Calculated properties

Within one-shot HSE06 on r2SCAN+rVV10 orbitals and geometries, a freestanding (111)-oriented nonpolar Pbcn ZrO$_{2}$ thin film with a thickness of 5 cation layers (H$_{2}$O adsorbed on both surfaces at 4 per 48 Å² each, indexed to lattice parameters 5.0, 5.6 and 5.2 Å) (remark: the same calculation in r2SCAN+rVV10 missed its lab check; the Pbcn crystal isn't quite a minimum; the bare film is only metastable) is found to have a [E(slab + n H$_{2}$O) − E(bare slab) − n E(H$_{2}$O)]/n of -1.098 eV.
the reaction SiH4* → SiH3* + H* on Ru(0001) precovered with 11.8 F per nm² (1.02 nm² cell) was studied in rev-vdW-DF2 (remark: not checked against measurements; an adsorbed state may be short-lived), where its reaction energy with each species adsorbed separately equals -0.01 eV.
F at a vacancy of Ni near Ni on Al's site in NiAl (space group Pm-3m) was studied in r2SCAN + defect scattering theory (remark: not checked against measurements; another form has nearly the same energy), where its residual resistivity increase per at.% of defects, dilute limit equals 14.5 μΩ cm per at.%.
Within DD-PBE0 on HSE06 geometries, an Y–Y defect pair (Y$_{Ge}$–Y$_{Ge}$) in alpha-quartz GeO$_{2}$ (charge -1, spin 1/2, about C1 symmetry, nucleus: Ge with 5 O at 1.78 to 1.93 Å, 1.81 Å from the atom with the most spin) (remark: this charge is never the stable one) is found to have a ⁷³Ge quadrupolar coupling constant of 34.3 MHz and a Voronoi spin population of the atom of -0.015 electrons.
N$_{2}$O* dissociation to N$_{2}$* + O* at the (111) surface of platinum was studied in harmonic transition-state theory on RPBE//rev-vdW-DF2 (remark: the reactant is unbound in this method, so this means little), where its base-10 logarithm of the forward reaction rate constant in s⁻¹ at 200 °C equals 4.6, its base-10 logarithm of the forward reaction rate constant in s⁻¹ at 300 °C equals 5.9 and its base-10 logarithm of the forward reaction rate constant in s⁻¹ at 400 °C equals 6.8.
Within RPBE on r2SCAN geometries, one impact of a neutral 25 eV F atom on (100)-oriented Si slab with a 2×1 reconstruction and every dimer atom singly terminated by Cl (0° incidence (along the normal), aimed 0.1 Å from the top Si atom, passing an Cl 1.9 Å above the top at 0.75 Å and an Si at the top at 0.10 Å, slab temperature 0 K) (remark: not checked against measurements; one trajectory, not a mean) is found to have a ΔE$_{final}$ of the relaxed F-holding slab and everything that left it, at rest, relative to the untouched slab plus free F of 1.28 eV.
Within r2SCAN on r2SCAN+rVV10 geometries, a surface Zn atom (bonded to 3 O, and to O of the adsorbate; 1.2 Å below the adsorbate-free surface's top heavy atom) beside the adsorbed product of the step O-H* + AlMe2(OiPr) → O-AlMe(OiPr)* + CH4 on hydroxylated wurtzite ZnO(0001), with 5.6 bridging OH per nm² (coverage 0.92 per nm²) (remark: the slab has an unscreened polarization field; the product may have lower forms) is found to have a Zn Bader charge (ground state) of 1.29 e and a QTAIM charge of Zn in the presence of the core hole, including the hole's charge of 1.86 e.
The reaction O-H* + BBr3 → O-BBr2* + HBr (first ligand exchange) on hydroxylated monoclinic HfO2(-111), with 2.3 terminal OH and 2.3 bridging OH per nm² (1.31 nm² cell) was studied in RPBE//r2SCAN+rVV10 (remark: r2SCAN+rVV10 missed its lab check on barriers; a higher saddle may lie on the way; a lower path may exist; the products lie above the transition state; the saddle covers only a later part of the step), where its E$_{a}$ from the initial state of the path equals 0.41 eV and its barrier height measured from the separated reactants equals -0.60 eV.